Computed values

Hf2Rh3RuZr2 (Pm), Amm2 site ordering, fraction of unlike pairs = 20%
functional: AM05
remark: doubtful: it includes the strain energy of another functional's geometry
total energy with respect to the Amm2 configuration with 40% unlike-atom pairs: 26.17 meV/atom